harmonic transition-state theory on r2SCAN+rVV10//rev-vdW-DF2 gives the reaction Ru(CH3)Cp(CO)2* → Ru(CH3)(CO)2* + (Cp)* on Ru(0001) (remark: the same calculation in rev-vdW-DF2 missed its lab check on barriers; it probably has a faster way to split; DFT didn't follow the whole path) a base-10 logarithm of the forward reaction rate constant in s⁻¹ at 200 °C of 5.2, a base-10 logarithm of the forward reaction rate constant in s⁻¹ at 300 °C of 6.6, a base-10 logarithm of the forward reaction rate constant in s⁻¹ at 400 °C of 7.6, a log10 of the reverse rate constant in s⁻¹ at 300 °C, per site at unit coverages of -4.6 and a log10 of the reaction probability per incident gas molecule at 300 °C of 0.0.